According to PBEsol ΔSCF on r2SCAN+rVV10 geometries, a surface Y atom (bonded to 5 O, and to O of the adsorbate; 1.2 Å below the adsorbate-free surface's top heavy atom; one of 2 alike) beside intact adsorbed HCOOH on pristine bixbyite-type Y₂O₃(111) (surface coverage 0.52 nm⁻²) (remark: its lab check passed, but had no case like this; at best metastable, as a reacted form is lower; less sure for a transition metal in a compound) has a core-level Y 3d5/2 binding-energy shift (relative to the substrate's own line) of 0.18 eV.